| formula | symmetry | system | method | remark | result |
|---|---|---|---|---|---|
| hydroxylated monoclinic HfO2(-111), with 2.3 terminal OH and 2.3 bridging OH per nm² | - | band of the O-H stretch of OH bonded to two Hf (one mode per cell) at the reacting site after the step O-H* + RuCp2 → O-Ru(C5H5)* + CpH, 1.3 nm² cell | GGA-PBEsol | the product may have lower forms | d_avg of the bonds involved in the stretching mode 0.975 Å |
| aqueous cleavage of the Si-O bond of Si(OH)3-OC2H5 (a cluster model of deposited SiO2) by HF with H3O⁺ | - | with 3 extra waters treated explicitly, 1 mol L⁻¹ preassembled etchant, via an associative path other than the lowest path identified | ωB97M-V/SMD//B3LYP-D4 | this method missed its lab check | ΔG‡(25 °C, largest rise from reactants or any earlier minimum) 66.1 kJ mol⁻¹ |
| hexagonal lanthanum sesquioxide | #164 | substitutional fluorine on the oxygen site paired with substitutional germanium on the lanthanum site, charge +1, spin 1/2, on the O site with 6 La at a mean 2.73 Å, about Cs symmetry, nucleus: La with 6 O at 2.33 to 2.69 Å and 1 F at 2.69 Å, 3.97 Å from the atom with the most spin, mean of 2 alike | HSE | this charge is never the stable one; the isotropic part lacks core polarization | principal ¹³⁹La hyperfine coupling of smallest magnitude 13.3 MHz; intermediate-magnitude principal value of the ¹³⁹La hyperfine tensor 13.6 MHz; largest-magnitude principal value of the HFC tensor A(¹³⁹La) 18.5 MHz |
| amorphous Si3N4 terminated with 4.3 F and 4.3 NH per nm² | - | O atom (in O2; bonded to O) of reacted O3 (split into O (on N) and O2 (on Si)), coverage 0.86 × 10¹⁴ cm⁻² | HSE06 ΔSCF on r2SCAN+rVV10 geometries | not checked against measurements; one small patch, and a learned potential made the glass; the surface is metastable, as it has a lower form; other products may be lower; less sure, as electrons probably drifted into a level that the hole pulls down | core-level O 1s binding-energy shift relative to O bonded to 2 O in gaseous O3 -10.94 eV |
| the aqueous cleavage of the Si-O bond of Si((CH2)3NH2)(OH)2-OSiH3 (a cluster model of a low-k film or a silane's monolayer) by acid hydrolysis with H3O⁺ | - | 3 further explicit waters, etchant at 1 mol/L, associative path | ωB97M-V/C-PCM//B3LYP-D4 | this method missed its lab check; in ωB97M-V/SMD it lies below a neighboring minimum, so is no barrier from that side | G_rel of the 2nd TS (H transfer, 25 °C, reference: reactants at infinite separation) 52.2 kJ mol⁻¹; G_rel of the 3rd TS (Si–O bond scission with H transfer, T = 25 °C, zero at isolated reactants) 47.6 kJ mol⁻¹ |
| HCOOH(ads) → CHOH(ads) + O(ads) on Ru(0001) with 1.3 nm⁻² of preadsorbed 1,5-cyclooctadiene | - | 1.59 nm² cell, cod: 1,5-cyclooctadiene | r2SCAN+rVV10//rev-vdW-DF2 | the same calculation in rev-vdW-DF2 missed its lab check on clean surfaces' barriers; the clean surface's cell may differ in width | ΔΔE_TS (covered − clean, each vs. gas phase) 0.22 eV |
| elemental rhodium (Rh) | #225 | (111) cleavage with Re replacing Rh atoms at the fracture plane, Γ_Re = 4.0 nm⁻² (1 per 4 primitive 2D cells), cell charge q = 0, cleaved between atomic planes spaced by 2.19 Å | r²SCAN | not checked against measurements; r2SCAN probably overstates the clean faces' magnetism | ideal work of separation to form two relaxed surfaces 4.87 J/m^2 |
| Re at the Σ5 (210)[001] symmetric tilt grain boundary in bcc W | - | one solute atom per 0.90 nm² | GGA-PBEsol | only its sign in r2SCAN was checked against measurements | Rice-Wang embrittlement energy per solute atom, signed negative for embrittlers and positive for cohesion enhancers, solute at its lowest-energy site on either fracture surface 0.14 eV |
| bare β-Ga2O3(010) | - | surface Ga atom (bonded to 3 O, and to O of the adsorbate; 0.2 Å below the adsorbate-free surface's top heavy atom; one of 2 alike) beside intact adsorbed Mo(CO)6, coverage 0.73 per nm² | PBEsol ΔSCF on r2SCAN+rVV10 geometries | its lab check passed, but had no case like this; the surface is metastable, as it has a lower form | binding energy offset of the gallium 2p3/2 photoemission peak from the substrate's own peak 0.01 eV |
| the aqueous reaction Si(CH3)2(OSiH3)(CH=CH2) + HF → SiF(CH3)2(CH=CH2) + SiH3(OH) | - | undissociated molecules at 1 mol/L in pure water, no explicit solvent | ωB97M-V/C-PCM//B3LYP-D4 | checked against only a few measurements | reaction Gibbs energy ΔrG at 25 °C -31.7 kJ mol⁻¹ |
| amorphous InZnO_x (In/Zn = 1/2) | - | H atom (neighbours Zn at 1.67 Å (which has 3 O), Zn at 1.70 Å (3 O); nearest O at 2.61 and 2.81 Å) at an O vacancy holding one H (charge +1; as H on metal; the missing O was bonded to 1 In and 3 Zn; nearest metals Zn at 1.9 Å, Zn at 2.0 Å, In at 2.3 Å, Zn at 2.6 Å and Zn at 3.4 Å) | HSE06 on r2SCAN geometries | such values missed their lab check, which had only other elements; a learned potential made the glass | NQCC C_Q for ²H 0.059 MHz; EFG asymmetry parameter η 0.40 |
| amorphous InZnO_x (In/Zn = 1/5) | - | O atom (bonded to 2 In and 3 Zn at 2.03 to 2.42 Å), quenched structure 5, no defects | LAK on r2SCAN geometries | such values missed their lab check; a learned potential made the glass | nuclear quadrupole coupling constant C_Q of ¹⁷O -1.61 MHz |
| fluorinated α-Al2O3(0001), with 10.2 F per nm² | - | ligand transfer F* + SiHCl(CH3)2 → H* + SiFCl(CH3)2, which hands H to a top Al atom (originally bonded to 2 O and 2 F), 1.37 nm² cell | ωB97M-V//r2SCAN+rVV10 | not checked against measurements; the starting site has a lower form | energy of the most strongly bound state found relative to the separated reactants -0.70 eV; ΔE from the most strongly bound state found to the isolated products 0.91 eV |
| amorphous InGaZnO4 surface model (OH coverage = 6.9 nm⁻²) | - | band of the rock of CH3 bonded to C (mixed with the rock of CH2 bonded to C and O; the highest in wavenumber of 3 such; 3 modes per cell) at the reacting site after the step O-H* + Si(OEt)4 → O-Si(OEt)3* + EtOH, 1.2 nm² surface cell | r2SCAN+rVV10 | not checked against measurements; one small patch, and a learned potential made the glass; the product may have lower forms | surface-normal component of the infrared intensity per cell 6.1 km/mol |
| pristine (10-10) face of GaN | - | ordered monolayer of the sulfonic acid C10H5F17O3S (R-SO3H → RSO3* + H*, R = 1H,1H,2H,2H-perfluorodecyl, H* on a surface anion) | BEEF-vdW on rev-vdW-DF2 geometries | this kind of calculation missed its lab check | packing density with the lowest energy per molecule among 2.03, 2.43 and 3.04 3.04 molecules/nm² |
| reactant complex of the gas-phase protolysis Co(tmeda)Cl2 + CH3CH(CH3)OH → Co(CH3CH(CH3)O)(tmeda)Cl + HCl | - | quartet; tmeda: tetramethylethylenediamine | r2SCAN-D4//ωB97X-D3(BJ) | not checked against measurements | relative enthalpy at 298 K (vs. separated reactants) -47.3 kJ mol⁻¹ |
| wurtzite ZnO with Cd on 25% of the cation sites | - | (0001) film at +3% biaxial strain, one quasi-random Zn36Cd12O48 cell, lowest unconstrained path found for polarization reversal in 48 formula units | GGA-PBEsol | not checked against measurements | polarization switching barrier 40.2 meV per formula unit |
| slab of Ge(110) whose top-layer atoms are each capped with one H | - | etch step (*Ge)(*GeH)2GeCl + HF(g) → (*Ge)(*GeH)GeClF + *GeH2 (HF breaking the Ge-Ge chain bond), cell area 1.36 nm² | rev-vdW-DF2//r2SCAN+rVV10 | not checked against measurements | reactant adsorption energy (negative if bound) -0.31 eV; reaction energy from separated reactants to product 0.98 eV; product energy relative to the separated reactants at the best site found 0.87 eV |
| bare, unpassivated (10-10) AlN | - | Cl atom (in Cl4Ta; bonded to Ta, and to Al of the surface; one of 3 alike) of reacted TaCl5 (split into Cl4Ta (on Al and N) and Cl (on Al)), coverage 1.08 × 10¹⁴ cm⁻² | PBEsol ΔSCF on r2SCAN+rVV10 geometries | not checked against measurements; other products may be lower | Cl 2p3/2 core-level shift vs. the mean of the 5 Cl atoms bonded to Ta in gas-phase TaCl5 -1.36 eV |
| amorphous In-Ga-Zn oxide (In:Ga:Zn = 2:3:1) | - | O atom (neighbours Ga at 1.87 Å (which has 4 O), Zn at 1.93 Å (4 O), Zn at 2.00 Å (5 O), In at 2.38 Å (5 O)), defect-free, quenched sample 4, 1 eV broadening, energy scale calibrated to ZnO's measured peak | LAK with a full core hole on r2SCAN geometries | not checked against measurements; a learned potential made the glass | absolute height of the 1st of 3 peaks in the oxygen K-edge absorption spectrum 1.21 Mb; σ_peak (O K-edge, 2nd of 3 peaks) 0.40 Mb; oxygen K-edge X-ray absorption cross section at peak 3 of 3 0.42 Mb |
| dissociation of CO from adsorbed Ir(acac)(CO)2, leaving Ir(acac)(CO)* and CO*, on Ir(211) with 5.5 H per nm² precovered | - | 1.82 nm² cell, acac: acetylacetonate | harmonic transition-state theory on rev-vdW-DF2 | this method missed its lab check on clean surfaces' barriers; may be too fast, as any rise to the separated fragments isn't counted | common logarithm of the reaction probability per surface collision from the gas phase at 300 °C, layer blocking not included 0.0 |
| CCHCHCHCCC on the Al/Ru-terminated (110) surface of RuAl | - | - | rev-vdW-DF2 | - | minimum adsorbate–surface C–Al distance 2.09 Å; minimum adsorbate–surface C–Ru distance 1.98 Å; max. C-C bond length (adsorbate) 1.40 Å |
| amorphous GaZnO_x (Ga/Zn = 1/1) | - | O atom (bonded to 2 Ga and 2 Zn at 1.85 to 2.40 Å), quenched structure 5, no defects | r2SCAN with semicore states | such values missed their lab check; a learned potential made the glass; the sign means little, as η is near 1 | nuclear quadrupole coupling constant C_Q of ¹⁷O 3.94 MHz |
| boron nitride (BN) | #216 | substitutional carbon on the boron site paired with a missing boron atom, charge +1, spin 3/2, about Cs symmetry, nucleus: B with 4 N at 1.52 to 1.59 Å, 4.08 Å from the atom with the most spin, mean of 2 alike | r2SCAN on HSE06 geometries | the sign means little, as η is near 1 | CQ(¹¹B) -0.56 MHz |